crystal & space group & system & method & atomic volume [A^3/atom] \\
\hline
In₆P₅As & C222, orthorhombic & - & PBEsol & 25.8 \\
Al₄NiRhRu₂ & Pmm2, orthorhombic & -1% strain applied along the [100] axis & r²SCAN & 12.8 \\